Simulation summary

When 8H-zinc sulfide (space group P6_3mc) (+2% (0001) biaxial strain, out-of-plane dimension fixed) is calculated with GLLB-SC, the hole effective mass mh* harmonically averaged over directions is 0.449 m_0. Measurements on unstrained ZnS (phase not stated) find a hole mass of 0.58 m_e (300 K, zincblende and wurtzite not distinguished).
When monoclinic PtIrNi2Si4 (platinum iridium nickel silicide) (space group Pm) is calculated with DFT-r2SCAN, the density of states within about 0.2 eV of the Fermi energy is 0.248 states/eV per atom.
When YGaN2 (space group P3m1) is calculated with PET-OMat-S (machine-learned potential) (remark: without LO-TO splitting), the top zone-centre optical mode is 601 cm^-1.
When hexagonal Ca3Ag3P2Bi (space group P-6) is calculated with PET-OMat-S (machine-learned potential), the wavenumber of the lowest-lying optical phonon at the Brillouin zone centre (negative if imaginary) is 56.43 cm^-1.